{"formula": "β-Ga2O3/β-AlIn0.5Ga0.5O3 heterostructure, pseudomorphic on β-AlIn0.5Ga0.5O3(010)", "xc": "a dielectric-dependent hybrid + SOC", "remark": "this method failed a lab check: barrier for holes", "hole barrier from the first layer into the second [eV]": 0.0796}
{"formula": "amorphous Al0.6Y0.4O1.5/GaN", "xc": "r²SCAN with hybrid band edges", "remark": "a learned potential made the glass; this method failed a lab check: barrier for electrons", "electron barrier [eV]": 2.04}
{"formula": "Ag(100) on Zn3P2(001)", "xc": "r²SCAN+rVV10", "remark": "this method failed a lab check: work of separation", "work of separation [J/m²]": 1.02}
{"formula": "LaZn5(0001) on a MgSb2O6(101) substrate, coincidence cell 2", "xc": "r²SCAN+rVV10 with HSE06 band edges", "remark": "this method failed a lab check: a barrier's change between two metals on one substrate", "electron barrier [eV]": -0.283, "hole barrier [eV]": 3.55}
{"formula": "CuAl2(101) on Ti5Te4(110)", "xc": "r²SCAN+rVV10", "work of separation [J/m²]": 0.995, "shortest distance across [Å]": 2.53, "contact potential [eV]": 0.900}
{"formula": "Zn0.1875Mg0.8125S0.5625Se0.4375/Hg0.0625Zn0.1875Mg0.75S0.5625Se0.4375 on InP(001)", "xc": "HSE06 + SOC", "electron barrier from the first layer into the second [eV]": -0.235, "hole barrier from the first layer into the second [eV]": -0.165, "calculated first layer's gap [eV]": 3.48, "calculated second layer's gap [eV]": 3.08}
{"formula": "CaO2(001) on GeS(100)", "xc": "r²SCAN+rVV10", "work of separation [J/m²]": 0.825, "shortest distance across [Å]": 1.69, "interface dipole [eV]": 0.171}
{"formula": "α-quartz-type AsGaO4", "sg": "P3121", "experiment": "formation enthalpy -240.6 kcal/mol (298 K)", "xc": "DFT (r2SCAN)", "energy of formation [eV/atom]": -1.65}
{"formula": "BaZnOS(010) on monoclinic Ga2O3(100)", "xc": "r²SCAN+rVV10", "work of separation [J/m²]": 0.374, "shortest distance across [Å]": 2.62, "interface dipole [eV]": -0.628}
{"formula": "Co(0001)/monolayer PtS2 junction", "xc": "r²SCAN+rVV10", "unrelaxed work of separation [J/m²]": 1.64, "spacing [Å]": 2.07, "work function of the contact [eV]": 5.18, "change of vacuum level on adding the sheet [eV]": 0.137}
{"formula": "FeRh(110) on BaMgF4(010)", "xc": "r²SCAN+rVV10", "remark": "this method failed a lab check: work of separation", "work of separation [J/m²]": 0.833}
{"formula": "Sm/CdSe(10-10)", "xc": "DFT (r2SCAN)", "interface energy [J/m²]": -3.11}